DFT results

La4Sc3InO12 (P-1) / PBEsol / energy of mixing from LaInO3 and LaScO3 in the Pnma structure 0.815 meV/atom
La2ScInO6 (P21/c) / PBE (remark: doubtful: it includes the strain energy of another functional's geometry) / energy of mixing from LaInO3 and LaScO3 in the Pnma structure -0.626 meV/atom